DFT results

The (0001) surface of ilmenite-type LiNbO3 [R-3] (14.2 Å film) was studied in DFT (LDA) (remark: doubtful: it includes the strain energy of another functional's geometry), where its surface energy γ equals 0.36 J/m^2.